DFT results

the third transition state in the aqueous cleavage of the Si-Si bond of SiH-Si at a corner of a ten-atom cage cut from silicon and capped with H, as on a (111) face (a cluster model of silicon) by OH⁻ with N(CH3)4⁺, 3 further explicit waters, etchant at 1 mol/L, its parts already together, associative path; at this point: H transfer by B3LYP-D4/C-PCM -> d(Si–Si) for the bond to the leaving group 4.078 Å, modulus of the imaginary frequency ωi 1022 1/cm
wurtzite BeO (space group P63mc), B_Be defect, charge -3, C1 symmetry, atom: the defect's B, with 1 O and 4 Be as neighbours by r2SCAN meta-GGA -> on-site IFC along the stiffest principal axis (rest of the lattice fixed) 48.8 eV/Å², second-largest eigenvalue of the single-atom Hessian (all other atoms frozen) 19.0 eV/Å², on-site IFC (softest axis, other atoms fixed) 11.2 eV/Å²
amorphous In-Ga-Zn-O (In:Ga:Zn = 2:3:1), In atom (bonded to 6 O at 2.05 to 2.44 Å), quenched sample no. 3, free of defects by LAK on r2SCAN geometries (remark: such values missed their lab check, which had only other elements; a learned potential made the glass) -> quadrupole coupling constant C_Q of ¹¹⁵In 309 MHz
otherwise clean GaAs(110), reaction PH3(g) + Cl* → PH2* + HCl(g) (exchange with a surface group; the molecule's H atom bonds to the surface group's Cl atom, and the rest of the molecule stays on the surface) at a surface Ga atom, a neighbouring As bears H, 1.35 nm² cell by transition-state theory on rev-vdW-DF2//r2SCAN+rVV10 (remark: not checked against measurements; a lower path may exist; the barrier may be largely the molecule's release from another site; the products lie above the transition state) -> log rate (base 10, s⁻¹ per free site) with the gas at 1 Torr as the initial state, at 400 °C -2.5, log rate (base 10, s⁻¹ per free site) with the gas at 1 Torr as the initial state, at 550 °C -1.6, log rate (base 10, s⁻¹ per free site) with the gas at 1 Torr as the initial state, at 700 °C -0.9, log10[k(400 °C)/s⁻¹], starting from the adsorbed state 2.2, log10[k(550 °C)/s⁻¹], starting from the adsorbed state 4.1, log10[k(700 °C)/s⁻¹], starting from the adsorbed state 5.4
an extra Bi atom in amorphous W50Si20N30, relaxed from the largest voids, mean over sites by PBEsol on r2SCAN geometries (remark: not checked against measurements; a learned potential made the glass) -> E_sol (ref. bulk Bi) 1.73 eV
amorphous In-Ga-Zn oxide (In:Ga:Zn = 2:1:2), In atom (neighbours O at 2.03, 2.12, 2.27, 2.34 and 2.53 Å; H at 1.80 Å; nearest metal Ga at 3.08 Å; 1.8 Å from the defect) at an O vacancy with one H 3.5 Å away (charge -1; as H on metal; the missing O was bonded to 2 In and 1 Zn; the metals nearest to the vacant site are In at 1.6 Å, Zn at 1.7 Å, Zn at 1.8 Å, In at 3.6 Å and Zn at 4.0 Å) by r2SCAN meta-GGA (remark: such values missed their lab check, which had only other elements; a learned potential made the glass; metals trap two of the electrons, and in HSE06 such forms are almost never as stable as charge +1) -> quadrupole coupling constant C_Q of ¹¹⁵In -368 MHz, asymmetry ηQ of the quadrupole coupling tensor 0.29
atomic H adsorbed on Ni/Si-terminated NiSi(111) precovered with 1.9 (EtCp) per nm², 1.54 nm² cell by RPBE//rev-vdW-DF2 (remark: the same calculation in rev-vdW-DF2 missed its lab check on clean surfaces; the clean surface's cell may differ in width) -> adsorption energy penalty vs. the clean surface (positive = weaker binding) -0.03 eV
the reaction TiBr4* → TiBr3* + Br* on Al-terminated Al3Ti(110) precovered with 3.6 CH3CH(CH2)CH3 per nm², 1.4 nm² cell by optB88-vdW//rev-vdW-DF2 (remark: the same calculation in rev-vdW-DF2 missed its lab check on clean surfaces' barriers; the layer rearranges into a higher form than its reference, and a lower one may exist; it binds differently on the clean surface; the clean surface's value is doubtful) -> change in transition-state energy from the clean surface, with both energies relative to the gas 2.41 eV
substitutional Pd at the Si site 4.2 Å below the Ru/Si-terminated CsCl-type RuSi(110) surface by rev-vdW-DF2 -> perpendicular height of palladium measured from the outermost atoms of the clean surface -4.22 Å, Pd displacement from the ideal lattice site 0.01 Å, Pd–Ru nearest-neighbour distance 2.58 Å, Pd–Si nearest-neighbour distance 2.89 Å, net charge on palladium (Bader partitioning) -0.22 e, largest shift in a host atom's position 0.10 Å
amorphous In-Ga-Zn oxide (In:Ga:Zn = 2:1:3), O atom (bonded to 4 Zn; 3.24 Å from the defect) at interstitial H (charge -1; as H on metal; nearest metals Zn at 1.6 Å, In at 1.9 Å, In at 3.1 Å, In at 3.3 Å and Zn at 3.5 Å) by HSE06 on r2SCAN geometries (remark: such values missed their lab check; a learned potential made the glass; usually not the lowest form at this charge) -> ¹⁷O quadrupolar coupling constant C_Q -1.23 MHz
gallium zinc oxide (amorphous, 1 Ga per 2 Zn), O atom (bonded to 1 Ga and 2 Zn; 3.20 Å from the defect) at interstitial H (charge -1; as H on metal; nearest metals Zn at 1.6 Å, Zn at 2.0 Å, Zn at 2.4 Å, Ga at 2.5 Å and Ga at 2.9 Å) by HSE06 on r2SCAN geometries (remark: such values missed their lab check; a learned potential made the glass; usually not the lowest form at this charge; includes a lasting rearrangement of the glass) -> ¹⁷O quadrupolar coupling constant C_Q -4.27 MHz
MoN (space group Pnma), vanadium diffusion by exchange with a vacancy, replacing molybdenum, paired with a molybdenum vacancy, axes b < c < a, rich limits from the pure elements or spontaneous vacancy formation, competing compounds not considered by optB86b-vdW on r2SCAN geometries (remark: the same calculation in r2SCAN missed its lab check; the perfect host can distort, which makes this less sure; diffusion in real samples may be far faster) -> diffusion activation energy at the equilibrium vacancy concentration under Mo-rich conditions 3.62 eV, diffusion activation energy at the equilibrium vacancy concentration under N-rich conditions 2.55 eV